* trigonal PbCdSnS3 (space group P3m1), -0.75% biaxial strain in the (0001) plane: r2SCAN (remark: without LO-TO splitting) highest optical phonon frequency at Γ 252 1/cm